{"compound": "step in which adsorbed CH₂CHCHCH₂ and adsorbed O react to give adsorbed CH₂CHCHCH and adsorbed OH on Ru(101̄1)", "method": "harmonic transition-state theory on RPBE//rev-vdW-DF2", "base-10 logarithm of the per-site forward rate constant in s⁻¹ at 200 °C and unit coverages": 0.5, "base-10 logarithm of the per-site forward rate constant in s⁻¹ at 300 °C and unit coverages": 2.8, "base-10 logarithm of the per-site forward rate constant in s⁻¹ at 400 °C and unit coverages": 4.4, "log10 of the reverse rate coefficient in s⁻¹ per surface site at 300 °C, for unit coverages of the reacting species": 5.2}
{"compound": "Ti(CH₃)* dissociation into Ti(CH₂)* and H* on the Si-terminated C49-TiSi₂(021) surface (a < c < b)", "method": "harmonic transition-state theory on r²SCAN+rVV10//rev-vdW-DF2", "remark": "the same calculation in rev-vdW-DF2 missed its lab check on barriers; the barrier may be too low, as DFT didn't follow the whole path", "log10 of the forward rate constant in s⁻¹ at 200 °C": 3.8, "log10 of the forward rate constant in s⁻¹ at 300 °C": 5.3, "log10 of the forward rate constant in s⁻¹ at 400 °C": 6.4, "log10 of the reverse rate coefficient in s⁻¹ per surface site at 300 °C, for unit coverages of the reacting species": 5.2}